Simulation summary

* reactant complex of the gas-phase ligand exchange Ta((CH3)3CN)(N(CH3)2)3 + AlH(CH3)2 → TaH((CH3)3CN)(N(CH3)2)2 + Al(N(CH3)2)(CH3)2, total electron spin 0: ωB97X-D3(BJ) ΔS with respect to the free reactants at 298 K and 1 bar -196.3 J/(mol K), additional inter-reactant Ta–Al bond distance 2.89 Å, Ta–Al Mayer BO (additional inter-reactant bond) 0.23, additional inter-reactant N–Al bond distance 1.90 Å, N–Al Mayer BO (additional inter-reactant bond) 0.71, q_Hirshfeld (first reactant fragment) 0.21 e
* Q³ α-cristobalite SiO2(101) surface (4.9 SiOH nm⁻²), band of the torsion of OH bonded to Si (2 modes per cell) at the reacting site before the step O-HfCl3* + glycol → O-HfCl2(OCH2CH2OH)* + HCl (earlier: HfCl4 binds at O-H and loses Cl as HCl), 1.6 nm² per periodic cell: r²SCAN+rVV10 (remark: such values missed their lab check in r2SCAN+rVV10; less sure, as it couples to atoms that were held) intensity-weighted band center in the harmonic approximation 497 cm⁻¹, harmonic frequency of the deuterated isotopologue (D replacing H) 361 cm⁻¹